We ran LAK on r2SCAN geometries on a Ga atom (bonded to 5 O; to 4 O without the defect; 3.33 Å from the defect) at interstitial H (charge -1; as a hydroxyl; nearest metals Zn at 2.5 Å, In at 2.9 Å, Ga at 3.3 Å, Ga at 3.4 Å and Zn at 3.6 Å) in InGaZnO4 in a low-density amorphous state at 4.75 g/cm³ (remark: such values missed their lab check; a learned potential made the glass; it may ionize in a larger cell; metals trap two of the electrons, and in HSE06 such forms are almost never as stable as charge +1) and found that its ⁷¹Ga quadrupole coupling constant (C_Q) is -17.0 MHz.